- reaction HI* → H* + I* on Ir(111) precovered with 1.9 hfac per nm², 1.61 nm² cell, hfac: hexafluoroacetylacetonate: harmonic transition-state theory on rev-vdW-DF2 (remark: this method missed its lab check on clean surfaces' barriers; the saddle is mainly another motion than the bond's breaking) log10(kf/s⁻¹) at 200 °C 12.2, log10(kf/s⁻¹) at 300 °C 12.3, log10(kf/s⁻¹) at 400 °C 12.3, log10 of the site-normalized backward rate constant in s⁻¹ at unit coverages, 300 °C -0.6
- the reaction Hf(NH2)Br3* + H* → Hf(NH2)Br2* + HBr* on Hf/N-terminated HfN(100): harmonic transition-state theory on rev-vdW-DF2 (remark: this method missed its lab check on barriers; a lower path, on which other bonds change too, may exist; freeing the products takes more than this barrier; a reactant or product has no intact minimum) base-10 logarithm of the per-site forward rate constant in s⁻¹ at 200 °C and unit coverages -20.3, base-10 logarithm of the per-site forward rate constant in s⁻¹ at 300 °C and unit coverages -14.3, base-10 logarithm of the per-site forward rate constant in s⁻¹ at 400 °C and unit coverages -10.2
- the reaction N(CH3)2* → CH3NCH2* + H* on Al-terminated Al3Ti(110) precovered with 11.4 C per nm², 1.4 nm² cell: harmonic transition-state theory on r2SCAN+rVV10//rev-vdW-DF2 (remark: the same calculation in rev-vdW-DF2 missed its lab check on clean surfaces' barriers; the surface itself rearranges; an adsorbed state may be short-lived; the barrier may be too high, as the path starts above the reactants' lowest state; may include a further rebuilding of the surface) log10(kf/s⁻¹) at 200 °C 0.6, log10(kf/s⁻¹) at 300 °C 2.9, log10(kf/s⁻¹) at 400 °C 4.5
- Ti(CH3)Cl3* → Ti(CH2)Cl3* + H* on C54-TiSi2(111), Si-terminated, 17.6 H nm⁻² precoverage, 1.36 nm² surface supercell: harmonic transition-state theory on RPBE//rev-vdW-DF2 (remark: the surface itself rearranges; the layer rearranges into a higher form than its reference, and a lower one may exist; it may split as it lands; the layer has a lower arrangement that the search missed; the search may have missed a lower arrangement of the layer; may include a further rebuilding of the surface; may be too fast, as any rise to the separated fragments isn't counted; the reactant is unbound in this method, so this means little) log10(kf/s⁻¹) at 200 °C -2.0, log10(kf/s⁻¹) at 300 °C 0.6, log10(kf/s⁻¹) at 400 °C 2.5
- HCHO(ads) → HCO(ads) + H(ads) on Rh(111) at a Cl precoverage of 6.0 nm⁻², 1.01 nm² surface supercell: harmonic transition-state theory on optB88-vdW//rev-vdW-DF2 (remark: the same calculation in rev-vdW-DF2 missed its lab check on clean surfaces' barriers) log10(kf/s⁻¹) at 200 °C 9.9, log10(kf/s⁻¹) at 300 °C 10.2, log10(kf/s⁻¹) at 400 °C 10.5, log10 of the site-normalized backward rate constant in s⁻¹ at unit coverages, 300 °C 7.3
- CH2CH_ads → CH2C_ads + H_ads on aluminum-terminated Ni2Al3(10-11): harmonic transition-state theory on r2SCAN+rVV10//rev-vdW-DF2 (remark: the same calculation in rev-vdW-DF2 missed its lab check on barriers) log10(kf/s⁻¹) at 200 °C 5.8, log10(kf/s⁻¹) at 300 °C 7.1, log10(kf/s⁻¹) at 400 °C 8.0, log10 of the site-normalized backward rate constant in s⁻¹ at unit coverages, 300 °C 3.7
- the reaction Ni(iPr-dad)2* → Ni(CH3CH(CH3)NCHCHNC(CH3)CH3)(iPr-dad)* + H* on Al/Ni-terminated NiAl(110) precovered with 1.8 CH3CH(CH2)CH3 per nm², 1.64 nm² cell, iPr-dad: 1,4-diisopropyl-1,4-diazabutadiene: harmonic transition-state theory on RPBE//rev-vdW-DF2 (remark: may be too fast, as any rise to the separated fragments isn't counted; the reactant is unbound in this method, so this means little) log10(kf/s⁻¹) at 200 °C 3.0, log10(kf/s⁻¹) at 300 °C 4.7, log10(kf/s⁻¹) at 400 °C 5.9
- SiF4(ads) → SiF3(ads) + F(ads) over Si-precovered (14.4 per nm²) Ru/Si-terminated RuSi(110) of the CsCl type, 0.97 nm² surface supercell: harmonic transition-state theory on r2SCAN+rVV10//rev-vdW-DF2 (remark: the same calculation in rev-vdW-DF2 missed its lab check on clean surfaces' barriers) log10(kf/s⁻¹) at 200 °C 0.3, log10(kf/s⁻¹) at 300 °C 2.3, log10(kf/s⁻¹) at 400 °C 3.7, log10 of the reactive uptake coefficient per gas-surface collision at T = 300 °C -10.5
- surface reaction SiH2Br2* → SiHBr2* + H* over ZrSi2(021), Si-terminated, axes c < a < b: harmonic transition-state theory on optB88-vdW//rev-vdW-DF2 (remark: the same calculation in rev-vdW-DF2 missed its lab check on barriers) log10(kf/s⁻¹) at 200 °C 11.7, log10(kf/s⁻¹) at 300 °C 11.9, log10(kf/s⁻¹) at 400 °C 12.1, log10 of the site-normalized backward rate constant in s⁻¹ at unit coverages, 300 °C 1.8, log10 of the reactive uptake coefficient per gas-surface collision at T = 300 °C -0.3
- dissociation of adsorbed HCOOH into adsorbed HCOO and H on CO-precovered Mo(110) (7.1 CO per nm²), 1.12 nm² surface supercell: harmonic transition-state theory on RPBE//rev-vdW-DF2 (remark: the layer rearranges into a higher form than its reference, and a lower one may exist) log10(kf/s⁻¹) at 200 °C 10.2, log10(kf/s⁻¹) at 300 °C 10.7, log10(kf/s⁻¹) at 400 °C 11.1, log10 of the site-normalized backward rate constant in s⁻¹ at unit coverages, 300 °C 1.8
- the reaction Mo(C6H6)2* → Mo(cyclo[CCHCHCHCHCH])(C6H6)* + H* on Si-terminated tetragonal MoSi2(112) precovered with 4.8 H per nm², 1.65 nm² cell: harmonic transition-state theory on RPBE//rev-vdW-DF2 (remark: the surface itself rearranges; may be too fast, as any rise to the separated fragments isn't counted) log10(kf/s⁻¹) at 200 °C -6.5, log10(kf/s⁻¹) at 300 °C -3.3, log10(kf/s⁻¹) at 400 °C -1.0
- reaction [CH3][N]1[Si]2[N]([CH3])[C]12[CH3]* → cyclo[C(CH3)(NCH3)N(CH3)Si]* on Ni/Si-terminated NiSi(010) (axes b < a < c): harmonic transition-state theory on rev-vdW-DF2 (remark: this method missed its lab check on barriers; further bonds break past the saddle) log10(kf/s⁻¹) at 200 °C 7.8, log10(kf/s⁻¹) at 300 °C 8.3, log10(kf/s⁻¹) at 400 °C 8.7
- Si3H8* → SiH3SiH2SiH2* + H* on Co/Si-terminated CoSi(100) with 3.4 preadsorbed CO per nm², 1.17 nm² surface supercell: harmonic transition-state theory on RPBE//rev-vdW-DF2 (remark: it may split as it lands) log10(kf/s⁻¹) at 200 °C 13.0, log10(kf/s⁻¹) at 300 °C 13.1, log10(kf/s⁻¹) at 400 °C 13.1
- SiBrI3_ads → SiI3_ads + Br_ads on silicon-terminated Mo5Si3(110): harmonic transition-state theory on r2SCAN+rVV10//rev-vdW-DF2 (remark: the same calculation in rev-vdW-DF2 missed its lab check on barriers) log10(kf/s⁻¹) at 200 °C 6.9, log10(kf/s⁻¹) at 300 °C 7.9, log10(kf/s⁻¹) at 400 °C 8.7, log10 of the site-normalized backward rate constant in s⁻¹ at unit coverages, 300 °C 4.6, log10 of the reactive uptake coefficient per gas-surface collision at T = 300 °C 0.0
- reaction Zr(MeCp)(CH3)* → Zr(CH3)* + (MeCp)* on Al-terminated D023-ZrAl3(110): harmonic transition-state theory on optB88-vdW//rev-vdW-DF2 (remark: the same calculation in rev-vdW-DF2 missed its lab check on barriers) log10(kf/s⁻¹) at 200 °C -9.4, log10(kf/s⁻¹) at 300 °C -5.2, log10(kf/s⁻¹) at 400 °C -2.2, log10 of the site-normalized backward rate constant in s⁻¹ at unit coverages, 300 °C 4.2
- reaction Co(acac)3* → Co(CH3C(O)CC(CH3)O)(acac)2* + H* on Co/Si-terminated CoSi2(110), acac: acetylacetonate: harmonic transition-state theory on rev-vdW-DF2 (remark: this method missed its lab check on barriers) log10(kf/s⁻¹) at 200 °C 6.9, log10(kf/s⁻¹) at 300 °C 8.0, log10(kf/s⁻¹) at 400 °C 8.8, log10 of the site-normalized backward rate constant in s⁻¹ at unit coverages, 300 °C -3.2, log10 of the reactive uptake coefficient per gas-surface collision at T = 300 °C 0.0
- the reaction Ru(acac)2(CO)2* → Ru(CH3C(O)CHC(CH2)O)(acac)(CO)2* + H* on Ru(0001) precovered with 5.7 NH per nm², 1.59 nm² cell, acac: acetylacetonate: harmonic transition-state theory on RPBE//rev-vdW-DF2 (remark: may be too fast, as any rise to the separated fragments isn't counted; the reactant is unbound in this method, so this means little) log10(kf/s⁻¹) at 200 °C 10.7, log10(kf/s⁻¹) at 300 °C 11.1, log10(kf/s⁻¹) at 400 °C 11.3
- reaction HfCp2Cl2* + SiI3* → HfCp2Cl* + SiClI3* on Si-terminated HfSi(210) (axes b < c < a): harmonic transition-state theory on optB88-vdW//rev-vdW-DF2 (remark: the same calculation in rev-vdW-DF2 missed its lab check on barriers; an adsorbate has partly split; only an estimate, as no saddle converged) base-10 logarithm of the per-site forward rate constant in s⁻¹ at 200 °C and unit coverages -4.4, base-10 logarithm of the per-site forward rate constant in s⁻¹ at 300 °C and unit coverages -1.4, base-10 logarithm of the per-site forward rate constant in s⁻¹ at 400 °C and unit coverages 0.7
- elementary step CHOH* → CH* + OH* over Al/Cu-terminated η2-CuAl(001) with lattice axes ordered b < c < a: harmonic transition-state theory on RPBE//rev-vdW-DF2 log10(kf/s⁻¹) at 200 °C 11.2, log10(kf/s⁻¹) at 300 °C 11.6, log10(kf/s⁻¹) at 400 °C 11.9, log10 of the site-normalized backward rate constant in s⁻¹ at unit coverages, 300 °C -1.8
- reaction TaH(NH3)Cp2* → TaH(NH2)Cp2* + H* on N-terminated ε-TaN(10-11): harmonic transition-state theory on optB88-vdW//rev-vdW-DF2 (remark: the same calculation in rev-vdW-DF2 missed its lab check on barriers; an adsorbate's ring lies on the surface, and has nearly left its metal) log10(kf/s⁻¹) at 200 °C 7.8, log10(kf/s⁻¹) at 300 °C 8.6, log10(kf/s⁻¹) at 400 °C 9.2, log10 of the site-normalized backward rate constant in s⁻¹ at unit coverages, 300 °C -5.4
- reaction Cu(P(CH3)3)(Cp)* → Cu(Cp)* + P(CH3)3* on Al-terminated θ-CuAl2(001) precovered with 15.9 Al per nm², 1.83 nm² surface supercell: harmonic transition-state theory on RPBE//rev-vdW-DF2 (remark: an adsorbed state may be short-lived; may be too fast, as any rise to the separated fragments isn't counted) log10(kf/s⁻¹) at 200 °C 7.9, log10(kf/s⁻¹) at 300 °C 8.8, log10(kf/s⁻¹) at 400 °C 9.4
- reaction TiCp2(NH)* → TiCp(NH)* + (Cp)* on N/Ti-terminated TiN(100): harmonic transition-state theory on r2SCAN+rVV10//rev-vdW-DF2 (remark: the same calculation in rev-vdW-DF2 missed its lab check on barriers) log10(kf/s⁻¹) at 200 °C 10.7, log10(kf/s⁻¹) at 300 °C 11.2, log10(kf/s⁻¹) at 400 °C 11.5, log10 of the site-normalized backward rate constant in s⁻¹ at unit coverages, 300 °C 10.5
- scission of surface-bound CHCCHCO into surface-bound CHCCH and CO on the Al/Ru termination of RuAl(110): harmonic transition-state theory on optB88-vdW//rev-vdW-DF2 (remark: the same calculation in rev-vdW-DF2 missed its lab check on barriers) log10(kf/s⁻¹) at 200 °C 6.3, log10(kf/s⁻¹) at 300 °C 7.6, log10(kf/s⁻¹) at 400 °C 8.5, log10 of the site-normalized backward rate constant in s⁻¹ at unit coverages, 300 °C 3.8, log10 of the reactive uptake coefficient per gas-surface collision at T = 300 °C 0.0